{"formula": "C26H26Cl4P2W", "sg": "P-1, no. 2", "xc": "r²SCAN+rVV10", "band centre from the valence band top (filled shells, Cl 3p) [eV]": -3.25}
{"formula": "Pb6SeS5", "sg": "C2/m, no. 12", "xc": "r²SCAN+rVV10", "band centre from the valence band top (filled shells, S 3p) [eV]": -2.75}
{"formula": "Tl2HgSnBr4", "sg": "C2/m", "xc": "r²SCAN+rVV10", "band centre from the valence band top (filled shells, Sn 5s) [eV]": -5.10, "electrons per atom (filled shells, Sn 5p)": 1.4, "electrons per atom (filled shells, Br 4p)": 5.4, "band centre from the valence band top (filled shells, Br 4p) [eV]": -2.38}
{"formula": "AgVP2S6", "sg": "P2/c", "xc": "r²SCAN+rVV10", "band centre from the valence band top (filled shells, S 3p) [eV]": -3.15}